First-principles data

Crystal; Case; Theory; Remark; ¹⁹F isotropic hyperfine interaction A_iso [MHz]; ¹⁹F axial hyperfine parameter (A∥ − a_iso)/2 [MHz]
monoclinic ZrO2; F_{O}-Al_{Zr} complex, charge +1, spin 1/2, on the O site with 3 Zr at a mean 2.09 Å, about C1 symmetry, nucleus: F with 2 Zr at 2.22 to 2.23 Å and 1 Al at 2.38 Å, part of the defect, 2.64 Å from the atom with the most spin; PBEsol on HSE06 geometries; "a lower, rearranged state exists; in a test radical the isotropic part was over 25% off the all-electron value"; -0.84; 8.46